{"compound": "V_O near the a-SiO2/β-Ga2O3(-201) interface", "system": "1.5 Å into the amorphous SiO2 from interface 1, total charge +1, reaction: among the atoms of Si-H-Si, a step that breaks Ga-O, O-Si and Si-H and forms Ga-O, Ga-O and O-H", "method": "r2SCAN + harmonic transition-state theory", "remark": "one path at one site in one model; a more direct path may be much lower; may include a change elsewhere in the stack; only H's modes are counted; no tunnelling; not checked against measurements", "H/D KIE for the forward step at 125 °C": 2.7, "H/D KIE for the forward step at 400 °C": 1.9, "kinetic isotope effect on the reverse rate constant, k_H/k_D, at 125 °C": 3.8, "kinetic isotope effect on the reverse rate constant, k_H/k_D, at 400 °C": 2.2}
{"compound": "dangling bond of Si3≡Si• type near the Si(001)/HfSiO4 interface", "system": "0.5 Å into the Si from interface 2, the lower (001) face of Si against HfSiO4, total charge 0, reaction: Si-H + HF → Si-F + H2", "method": "r2SCAN + harmonic transition-state theory", "remark": "one path at one site in one model; only H's modes are counted; no tunnelling; not checked against measurements", "H/D KIE for the forward step at 125 °C": 3.1, "H/D KIE for the forward step at 400 °C": 2.2, "kinetic isotope effect on the reverse rate constant, k_H/k_D, at 125 °C": 1.8, "kinetic isotope effect on the reverse rate constant, k_H/k_D, at 400 °C": 1.9}
{"compound": "a Si dangling bond (backed by two N and one O) near the interface of SiO2 on Si3N4", "system": "0.7 Å into the amorphous Si3N4 from interface 2, total charge +1, reaction: Si-H → bare Si + H on a nearby anion", "method": "r2SCAN + harmonic transition-state theory", "remark": "one path at one site in one model; the reactants have a lower arrangement; only H's modes are counted; no tunnelling; not checked against measurements", "H/D KIE for the forward step at 125 °C": 2.5, "H/D KIE for the forward step at 400 °C": 1.9}
{"compound": "near-interface indium dangling bond (backed by two phosphorus atoms and one oxygen atom) in a stack of Al2O3 on indium-terminated InP(001)", "system": "0.5 Å into the InP from interface 1, the upper cation-terminated (001) face of InP against Al2O3, total charge 0, reaction: In-H → bare In + H on a nearby anion", "method": "r2SCAN + harmonic transition-state theory", "remark": "one path at one site in one model; only H's modes are counted; no tunnelling; not checked against measurements", "H/D KIE for the forward step at 125 °C": 1.8, "H/D KIE for the forward step at 400 °C": 1.6, "kinetic isotope effect on the reverse rate constant, k_H/k_D, at 125 °C": 4.5, "kinetic isotope effect on the reverse rate constant, k_H/k_D, at 400 °C": 2.5}
{"compound": "dangling bond of Ge3≡Ge• type near the Ge(001)/Al2O3 interface", "system": "0.6 Å into the Ge from interface 2, the lower (001) face of Ge against Al2O3, total charge 0, reaction: among the atoms of Ge• + HCl, a step that breaks O-Al, Al-Cl, O-H and Al-Cl and forms Ge-Cl, Ge-H and Al-O", "method": "r2SCAN + harmonic transition-state theory", "remark": "one path at one site in one model; a more direct path may be much lower; more than one step, with one saddle converged; only H's modes are counted; no tunnelling; not checked against measurements", "H/D KIE for the forward step at 125 °C": 5.0, "H/D KIE for the forward step at 400 °C": 2.7, "kinetic isotope effect on the reverse rate constant, k_H/k_D, at 125 °C": 2.3, "kinetic isotope effect on the reverse rate constant, k_H/k_D, at 400 °C": 1.8}
{"compound": "Ga3≡N• dangling bond near the Al2O3/GaN(0001) interface", "system": "1.0 Å into the GaN from interface 2, the N face, (000-1), of GaN against Al2O3, total charge 0, reaction: N-H + H′2 → N-H′ + HH′", "method": "r2SCAN + harmonic transition-state theory", "remark": "one path at one site in one model; only H's modes are counted; no tunnelling; not checked against measurements", "H/D KIE for the forward step at 125 °C": 3.5, "H/D KIE for the forward step at 400 °C": 2.4, "kinetic isotope effect on the reverse rate constant, k_H/k_D, at 125 °C": 3.5, "kinetic isotope effect on the reverse rate constant, k_H/k_D, at 400 °C": 2.4}
{"compound": "intact O site in the near-interface region of SiO2 on Si(110)", "system": "0.7 Å into the amorphous SiO2 from interface 1, total charge +1, reaction: H in a bond of the channel → H on the interface's O", "method": "r2SCAN + harmonic transition-state theory", "remark": "one path at one site in one model; the reactants have a lower arrangement; only H's modes are counted; no tunnelling; not checked against measurements", "H/D KIE for the forward step at 125 °C": 2.4, "H/D KIE for the forward step at 400 °C": 1.8}
{"compound": "a regular Si-O bond near the interface of SiO2 on Si0.5Ge0.5(001) strained to Si", "system": "0.6 Å into the Si0.5Ge0.5 from interface 1, total charge 0, reaction: Si-O + H2O → Si-OH + H-O", "method": "r2SCAN + harmonic transition-state theory", "remark": "one path at one site in one model; only H's modes are counted; no tunnelling; not checked against measurements", "H/D KIE for the forward step at 125 °C": 3.9, "H/D KIE for the forward step at 400 °C": 2.5, "kinetic isotope effect on the reverse rate constant, k_H/k_D, at 125 °C": 3.5, "kinetic isotope effect on the reverse rate constant, k_H/k_D, at 400 °C": 2.3}
{"compound": "threefold-coordinated Ge with two Si and one Ge neighbours and an unpaired dangling bond, near SiO2 on relaxed Si0.25Ge0.75(001)", "system": "0.9 Å into the Si0.25Ge0.75 from interface 1, total charge 0, reaction: Ge-H → bare Ge + H on a nearby anion", "method": "r2SCAN + harmonic transition-state theory", "remark": "one path at one site in one model; only H's modes are counted; no tunnelling; the same calculation in HSE06 missed its lab check", "H/D KIE for the forward step at 125 °C": 2.1, "H/D KIE for the forward step at 400 °C": 1.7}
{"compound": "SiO2 layer on Si0.75Ge0.25(110) strained to match silicon in-plane", "system": "Si dangling bond (backed by three Si, a centre of the Pb family) near the interface, 0.9 Å into the Si0.75Ge0.25 from interface 1, total charge 0, reaction: Si-H → bare Si + H on a nearby anion", "method": "r2SCAN + harmonic transition-state theory", "remark": "one path at one site in one model; only H's modes are counted, with one too many at the saddle; no tunnelling; the same calculation in HSE06 missed its lab check", "H/D KIE for the forward step at 125 °C": 1.2, "H/D KIE for the forward step at 400 °C": 1.1}
{"compound": "•Ge≡O3 defect near the GeO2/Ge(110) interface", "system": "2.0 Å into the amorphous GeO2 from interface 2, total charge 0, reaction: Ge• + H2 → Ge-H + H", "method": "r2SCAN + harmonic transition-state theory", "remark": "one path at one site in one model; an end point may not be fully relaxed; only H's modes are counted; no tunnelling; not checked against measurements", "H/D KIE for the forward step at 125 °C": 3.7, "H/D KIE for the forward step at 400 °C": 2.5}
{"compound": "carbon dangling bond back-bonded to three silicon atoms near the interface of SiO2 on the polar basal faces of 4H-SiC (model #3)", "system": "0.8 Å into the 4H-SiC from interface 2, the C face, (000-1), of 4H-SiC against SiO2, total charge 0, reaction: C-H → bare C + H on a nearby anion", "method": "r2SCAN + harmonic transition-state theory", "remark": "one path at one site in one model; only H's modes are counted, with one too many at the saddle; no tunnelling; the same calculation in HSE06 missed its lab check", "H/D KIE for the forward step at 125 °C": 0.9, "H/D KIE for the forward step at 400 °C": 0.9}